Ta4N5 in I4/m, dissolved Pt, rich limits set by the pure elements or spontaneous vacancies, ignoring other compounds by RPBE on r²SCAN geometries (remark: not checked against measurements) -> equilibrium interstitial diffusion activation energy Q in the Ta-rich limit, measured from its lowest-energy site 6.95 eV, equilibrium interstitial diffusion activation energy Q in the N-rich limit, measured from its lowest-energy site 5.53 eV
an adatom of Al on free-standing monolayer SnSe (puckered) by HSE06 (remark: one charge is never the lowest in HSE06 (negative U); such values missed their lab check) -> E(+/0) - E_VBM 1.29 eV, E_CBM - E(+/0) 0.31 eV, charge-state transition energy E(+1/0) on the absolute vacuum scale -3.48 eV, E(0/-) - E_VBM 1.21 eV, E_CBM - E(0/-) 0.39 eV, charge-state transition energy E(0/-1) on the absolute vacuum scale -3.56 eV
diamond cubic silicon in Fd3̄m, no. 227, Ge on a lattice site paired with Se on a lattice site (Ge_Si–Se_Si), total magnetization (μB): 1 for q = +1, 0 for q = 0 by HISS (remark: such barriers missed their lab check, and real ones can be far lower) -> Marcus electron-capture barrier, q = +1 0.51 eV
GaN(0001) with 75% of the surface Ga atoms terminated by NH₂ and 25% by NH₃, after adsorption of 5.7 HF/nm², 1.05 nm² surface cell by r²SCAN+rVV10 (remark: the polar slab has an unscreened field) -> q_Ga from Bader analysis before modification, averaged over surface Ga that will bond to 1 added F 1.68 e, mean net atomic charge (Bader) after modification, surface Ga with 1 added F neighbors 1.78 e, initial mean bond distance to back-bonded N neighbors, intact bonds, for surface Ga that takes up 1 added F 1.944 angstrom, mean d(Ga–N) of intact back bonds, post-modification, surface Ga with 1 added F 1.929 angstrom
splitting of surface-bound SiH₂Cl₂ into adsorbed SiHCl₂ and one hydrogen adatom on the silicon-terminated (101̄2) face of TaSi₂ precovered with 6.5 iodine atoms per square nanometer, surface cell area 1.53 nm² by harmonic transition-state theory on rev-vdW-DF2 (remark: this method missed its lab check on clean surfaces' barriers; the surface itself rearranges; an adsorbed state may be short-lived; it may split as it lands; the barrier may be too high, as the path starts above the reactants' lowest state; the layer rearranges into a higher form than its reference, and a lower one may exist; the search may have missed a lower arrangement of the layer) -> log10 of the forward rate coefficient in s⁻¹ at 200 °C -15.9, log10 of the forward rate coefficient in s⁻¹ at 300 °C -11.0, log10 of the forward rate coefficient in s⁻¹ at 400 °C -7.7
purple plague (AuAl₂) in Fm3̄m, no. 225, vacancy-mediated migration of Y, on the Al sublattice, in a pair with one Al vacancy by optB86b-vdW on r²SCAN geometries (remark: not checked against measurements; may not be converged with the cell's size) -> solute–vacancy binding energy (positive = attractive) 0.64 eV
InGaZnO₄ in the amorphous phase, O atom (bonded to 3 In and 1 Zn; 3.64 Å from the defect) at an O vacancy (charge +2; the missing O was bonded to 2 Ga and 1 Zn; nearest metals Zn at 2.1 Å, Ga at 2.4 Å, Zn at 2.9 Å, Ga at 2.9 Å and In at 3.1 Å) by r2SCAN (remark: not checked against measurements; a learned potential made the glass; without the cell's charged background, about 0.2 eV higher per unit of positive charge; with the core hole its sign may differ) -> initial-state chemical shift of the O 1s binding energy from its mean in the defect-free film 0.10 eV, ΔEB(O 1s, initial state) with respect to the same site in the defect-free cell 0.07 eV
4H-SiC (P63mc) doped with oxygen to 1.3×10²¹ cm⁻³ (2.78% of the silicon sites), periodic array of neutral dopants, site beside 4 C (hexagonal), at the undoped r2SCAN lattice, lowest competing form, moved to the site beside 4 C (quasi-cubic), site symmetry m by r2SCAN (remark: not checked against measurements) -> energy relative to the preferred form with site symmetry m 0.00 eV, average O nearest-neighbor distance 1.999 angstrom, smallest interatomic separation between O and its nearest neighbors (NN) 1.546 angstrom, maximum O–ligand bond length 2.450 angstrom, distance of O from the ideal lattice position 0.46 angstrom, magnetic moment per dopant atom 2 μ_B
W in Im-3m, randomly placed Mo atoms on W sites, 6.0 per 100 lattice sites by r²SCAN on PBEsol geometries -> density of states at the Fermi level 0.40 states/(eV atom)
amorphous HfO2 on monolayer WS2, O vacancy (charge 0; 4.2 Å into the amorphous HfO2 from the interface; nearest its centre are Hf at 2.0 Å, O at 2.1 Å and Hf at 2.1 Å) in a stack by PBEsol on HSE06+D3(BJ) geometries (remark: atoms' shifts narrowly missed their lab check; one small model of the interface) -> defect-induced initial-state Hf 4f core-level shift for one atom 2.0 Å from the defect center 0.15 eV, defect-induced initial-state O 1s core-level shift for one atom 2.1 Å from the defect center 0.42 eV, defect-induced initial-state Hf 4f core-level shift for one atom 2.1 Å from the defect center -0.18 eV, defect-induced initial-state Hf 4f core-level shift for one atom 2.3 Å from the defect center 0.05 eV, defect-induced initial-state O 1s core-level shift for one atom 2.4 Å from the defect center 0.25 eV, defect-induced initial-state O 1s core-level shift for one atom 2.9 Å from the defect center 0.08 eV
low-k organosilicate glass (SiCOH) with a 1:3 CH3:Si ratio (Si₃₀C₁₀O₅₅H₃₀ supercell), reaction Si-O + H2S → Si-SH + H-O of one molecule with one Si-O bond, for cleavage of one 1.62 Å bond selected for a low transition-state energy, where the attacked Si has 4 O neighbors and the departing O has 2 Si neighbors, with an Si–O–Si angle of 122° by PBE0-D3(BJ) on r²SCAN+rVV10 geometries (remark: the same calculation in r2SCAN+rVV10 missed its lab check on reaction energies; the glass is a bond-switching model) -> ΔE_rxn (vs. free molecule + empty glass, negative = favourable) 0.37 eV
amorphous indium-zinc oxide (1:5 In:Zn), Zn atom (bonded to 4 O; 3.79 Å from the defect) at an O vacancy holding one H (charge -1; as H on metal; the missing O was bonded to 4 Zn; nearest metals Zn at 1.7 Å, Zn at 1.8 Å, Zn at 1.9 Å, Zn at 2.1 Å and Zn at 3.2 Å) by r2SCAN (remark: such values missed their lab check; a learned potential made the glass; it may ionize in a larger cell; metals trap two of the electrons, and in HSE06 such forms are almost never as stable as charge +1) -> ⁶⁷Zn NMR quadrupolar coupling parameter C_Q -23.1 MHz, electric-field-gradient (EFG) asymmetry η 0.52
monoclinic hafnium oxide, Lu on the Hf site paired with Lu on the Hf site (Lu_Hf–Lu_Hf), total magnetization (μB): 1 for q = +1, 0 for q = 0 by HSE06 + one-dimensional multiphonon theory (remark: the host also self-traps holes; from an extrapolated curve; near or past the s-wave limit, so it only shows fast capture; such values missed their lab check badly, and real capture can be far faster) -> direct MPE hole capture cross section at room temperature (initial charge 0) 5.1e-15 cm², direct MPE hole capture cross section at 450 K (initial charge 0) 7.2e-15 cm², direct multiphonon hole capture coefficient at room temperature for the defect in charge state 0 3.4e-08 cm³/s, local Arrhenius activation energy of the cross-section for capturing a hole at charge 0, near 300 K 0.02 eV
Mg-doped polar orthorhombic Hf₀.₇₅Zr₀.₂₅O₂ (Pca2₁) with Mg on 3.12% of cation sites and charge-compensating vacancies on 1.56% of O sites, fully relaxed, one Hf₂₃Zr₈MgO₆₃ special quasirandom structure (SQS), single-domain, x_1 along the long axis and x_3 along P, with P referenced to fluorite by LDA (remark: not checked against measurements) -> elastic stiffness coefficient c44 (Voigt notation) 87 GPa, elastic stiffness coefficient c55 (Voigt notation) 91 GPa, elastic stiffness coefficient c66 (Voigt notation) 128 GPa
aqueous-phase hydrolysis of the Si-O linkage by water in the SiF₃-OSiH₃ cluster representing SiO₂, associative route in pure H₂O, 2 explicit waters in addition to the reactants by ωB97M-V/C-PCM//B3LYP-D4 (remark: this method missed its lab check; no saddle was found, so a constrained structure stands in for it) -> Gibbs free energy of the first transition state (Si-O bond formation) relative to the separated reactants at 25 °C 24.2 kJ mol⁻¹
amorphous indium-gallium oxide (1:1 In:Ga), Ga atom (with a share of the trapped electrons; neighbours O at 1.86, 1.89 and 1.95 Å; nearest metal In at 2.95 Å; 1.62 Å from the defect) at an O vacancy (charge 0; the missing O was bonded to 2 In and 1 Ga; nearest metals Ga at 1.6 Å, In at 2.0 Å, In at 2.3 Å, In at 3.6 Å and In at 3.7 Å) by HSE06 on r²SCAN geometries (remark: such values missed their lab check; a learned potential made the glass) -> ⁷¹Ga quadrupole coupling C_Q (eQV_zz/h) -17.0 MHz, electric-field-gradient (EFG) asymmetry η 0.69
one adsorbed iron atom at a step with a triangular microfacet (B type) on the (0001) surface of ruthenium by transition-state theory on r²SCAN+rVV10 with PBEsol's prefactor (remark: this method missed its lab check on barriers; the program warned about an electronic state; the slab's magnetism may be an artefact) -> hopping rate per path for step descent at 25 °C 0.11 s⁻¹, hopping rate per path for step descent at 100 °C 52 s⁻¹, hopping rate per path for step descent at 250 °C 61000 s⁻¹, hopping rate per path for step descent at 400 °C 3.1e+06 s⁻¹
rutile GeO2 in P42/mnm, interstitial Pt, in the lowest form on its migration path by r2SCAN (remark: not checked against measurements) -> ΔV_rel (q = +2, EF = EV) 24.2 Å3, ΔV_rel (q = +2, EF = EC) 40.7 Å3
excess Rh atom in non-crystalline GeSe, q = +3, midgap Fermi level, mean over the most stable site in each supercell by DD-PBE0 on r²SCAN geometries (remark: not checked against measurements; a learned potential made the glass) -> E_sol (ref. free Rh atom) -5.24 eV
amorphous gallium-zinc oxide (2:1 Ga:Zn), H atom (neighbours Ga at 1.63 Å (which has 4 O), Zn at 1.75 Å (3 O); nearest O at 2.62 and 2.68 Å) at an O vacancy holding one H (charge -1; as H on metal; the missing O was bonded to 2 Ga and 1 Zn; nearest metals Ga at 1.6 Å, Zn at 1.8 Å, Ga at 3.1 Å, Zn at 3.4 Å and Ga at 3.5 Å) by HSE06 on r²SCAN geometries (remark: such values missed their lab check, which had only other elements; a learned potential made the glass; metals trap two of the electrons) -> ²H quadrupole coupling C_Q (eQV_zz/h) 0.080 MHz, electric-field-gradient (EFG) asymmetry η 0.24
clean (110) surface of GaAs, F atom (bonded to As of the surface) of reacted F2 (split into F (on As) and F (on Ga)), coverage 0.74 × 10¹⁴ cm⁻² by r²SCAN+rVV10 (remark: other products may be lower) -> F(adsorbate)-As(surface) bond distance 1.77 angstrom, vertical offset Δz from the highest non-H atom of the pre-adsorption surface 0.9 angstrom
HfO₂ with the monoclinic P21/c structure and dual cation substitution by Al (3.12%) and P (3.12%), fully relaxed Hf₃₀AlPO₆₄ supercell, one special quasi-random structure by PBEsol (remark: not checked against measurements) -> mean high-frequency relative permittivity 4.85
WSi₂(112) surface reaction WOF₄* → WF₄* + O* (tetragonal structure, Si-terminated slab, 14.5 at./nm² of preadsorbed Si), surface cell area 1.24 nm² by harmonic transition-state theory on RPBE//rev-vdW-DF2 (remark: the search may have missed a lower arrangement of the layer; only an estimate, as no saddle converged; may be too fast, as any rise to the separated fragments isn't counted) -> log10 of the fraction of gas-phase collisions with the surface that lead to reaction at 300 °C -13.2
diamond-cubic germanium in Fd3̄m, no. 227, In on a lattice site paired with N on a lattice site (In_Ge–N_Ge), at the measured lattice, charge -1, spin 1/2, about C3v symmetry, nucleus: Ge with 4 Ge at 2.45 to 2.47 Å, 6.36 Å from the atom with the most spin, mean of 6 alike by HSE06 (remark: the cell is far too small for this state; sensitive to the k-mesh; the isotropic part lacks core polarization) -> a_iso(⁷³Ge) -17.7 MHz, ⁷³Ge axial hyperfine parameter b (defined by A∥ = a + 2b) -0.42 MHz